| Crystal | Symmetry | System | Functional | Remark | Result |
|---|---|---|---|---|---|
| Mg2GdAg | I4/mmm | - | hybrid DFT (HSE06) | - | electronic density of states near the Fermi level (within about 0.4 eV) 0.408 states/eV per atom; G$_{H}$ 20.14 GPa; Hill Young's modulus E$_{H}$ 52.84 GPa; largest on-site spin moment 7.415 Bohr magnetons; isotropic Poisson ratio (VRH) 0.312; polycrystalline longitudinal sound velocity 3.562 km/s |
| Pd$_{12}$AuPb$_{3}$ | P4/mmm, No. 123 | - | vdW-DF-cx | - | electronic density of states near the Fermi level (within about 0.4 eV) 0.740 states/eV per atom |
| LaCoRhPt$_{3}$ | Imma, No. 74 | - | vdW-DF-cx | not the ground state | electronic density of states near the Fermi level (within about 0.4 eV) 1.095 states/eV per atom; spin polarization around the Fermi energy -26.44 %; largest on-site spin moment 1.456 Bohr magnetons |
| Ge$_{4}$P$_{5}$N$_{3}$ | R3, No. 146 | - | hybrid DFT (HSE06) | - | electronic density of states near the Fermi level (within about 0.4 eV) 0.112 states/eV per atom |
| Hf$_{3}$TaS$_{2}$Te$_{5}$Se | Pm, No. 6 | (010) biaxial strain, ε = -3% | DFT (LDA) | - | electronic density of states near the Fermi level (within about 0.4 eV) 0.411 states/eV per atom |
| Zr$_{3}$Pd$_{4}$Sb$_{2}$As$_{2}$ | I$\bar{4}$2m, No. 121 | cell parameters taken from Zr$_{3}$Ni$_{4}$Sb$_{2}$As$_{2}$ | DFT-PBEsol | - | electronic density of states near the Fermi level (within about 0.4 eV) 0.385 states/eV per atom |
| Sc$_{6}$Ru$_{3}$Pd$_{2}$ | Immm, No. 71 | - | LDA (VWN) | - | electronic density of states near the Fermi level (within about 0.4 eV) 0.524 states/eV per atom |
| ZrNb$_{2}$VN$_{4}$ | P2/m, No. 10 | spin-unpolarized | TM | - | electronic density of states near the Fermi level (within about 0.4 eV) 0.585 states/eV per atom |